Crystal, Symmetry, System, Method, Remark, Formation energy E_f [eV]
SrY2Ag2Al7, C2/m, "neutral Y-on-Ag antisite, 36-atom cell, from the pure elements", r2SCAN+SOC, doubtful: it includes the strain energy of another functional's geometry, 1.3
Cd4SnS4Se, R3m, "neutral Cd-on-S antisite defect (site 1 of 4), 30-atom cell, μ_i = μ_i(pure element)", r2SCAN+SOC, doubtful: it includes the strain energy of another functional's geometry, 3.5
Mg4RhNi, P4/mmm, "neutral Mg-on-Rh antisite defect, 24-atom cell, μ_i = μ_i(pure element)", MS-PBEl, doubtful: it includes the strain energy of another functional's geometry, 1.6
Ga4Al2P3As3, Pm, "neutral Al-on-As antisite (site 1 of 3), 24-atom cell, from the pure elements", DFT-LDA, doubtful: it includes the strain energy of another functional's geometry, 3.2
Ba3PtAs4, Immm, "neutral Ba vacancy (8-fold site), 40-atom cell, μ_i = μ_i(pure element)", optB88-vdW, doubtful, 3.7
Ni3Sb, Pm-3n, "neutral N interstitial, 32-atom cell, Ni-rich", MS-B86bl, doubtful: it includes the strain energy of another functional's geometry, 2.0
YLuNb2O8, P2, "neutral Nb vacancy (site 2 of 2), 24-atom cell, μ_i = μ_i(pure element)", GGA-PBEsol, -, 17.1
Ba3SiO, Imma, "neutral Ba vacancy (site 1 of 2), 30-atom cell, μ_i = μ_i(pure element)", SevenNet-0+D3(BJ) (machine-learned potential), -, 1.4
Hf2NiSi2, C2/m, "neutral interstitial H, 30-atom cell, μ_i = μ_i(pure element)", r2SCAN+rVV10, doubtful: it includes the strain energy of another functional's geometry, -0.4
Ba8Pt2Pd3, C2/m, "neutral Pd-on-Pt antisite, 26-atom cell, from the pure elements", GGA-PBEsol, -, 0.6
ordered Hg0.125Zn0.875S0.75Se0.25, P3m1, "neutral Se vacancy (site 2 of 2), 48-atom cell, μ_i = μ_i(pure element)", mBEEF, doubtful: it includes the strain energy of another functional's geometry, 3.5
HfZr3NbN5, R3m, "neutral interstitial B, 30-atom cell, μ_i = μ_i(pure element)", HSE06 hybrid DFT, doubtful: it includes the strain energy of another functional's geometry, 3.5